Simulation summary

1. Gd4Zr3O12 in P-1, (111) surface, ending in O over O and O: r2SCAN meta-GGA calculated forbidden gap width at the crystal surface 4.21 eV
2. Ti<sub>3</sub>Pd<sub>12</sub>Zn in P4/mmm, Pd vacancy (V<sub>Pd</sub>) diffusion, path: the easiest that leads in all three directions: r2SCAN on a learned potential's paths migration barrier E<sub>m</sub> for 3D percolation 1.66 eV